First-principles data

Crystal	Theory	Remark	Electron barrier from the lower sheet into the upper [eV]
hafnium nitride chloride/tungsten ditelluride heterobilayer	r²SCAN+rVV10 with HSE06 band edges	-	-0.575
gallium(II) sulfide/Bi2Te2S heterobilayer	r²SCAN+rVV10 with HSE06 band edges	-	1.38
phosphorene/mercuric iodide heterobilayer	r²SCAN+rVV10 with HSE06 band edges	-	0.0396
indium oxychloride/antimony telluride heterobilayer	r²SCAN+rVV10 with HSE06 band edges	-	0.0607
molybdenum diselenide/PtTeSe heterobilayer	r²SCAN+rVV10 with HSE06 band edges	-	0.624
cadmium iodide/tungsten diselenide heterobilayer	r²SCAN+rVV10 with HSE06 band edges	-	-0.0392
gallium(II) sulfide/BiBrTe heterobilayer	r²SCAN+rVV10 with HSE06 band edges	-	1.02
magnesium iodide/WSi2N4 heterobilayer	r²SCAN+rVV10 with HSE06 band edges	-	0.454
tin selenide/gallium selenide heterobilayer	r²SCAN+rVV10 with HSE06 band edges	-	0.188
ZrSSe/WSTe heterobilayer	r²SCAN+rVV10 with HSE06 band edges	unreliable, as it has next to no gap	-1.38
lead(II) oxide/gallium selenide heterobilayer	r²SCAN+rVV10 with HSE06 band edges	-	1.52
MoSi2N4/WSi2N4 heterobilayer	r²SCAN+rVV10 with HSE06 band edges	-	-0.628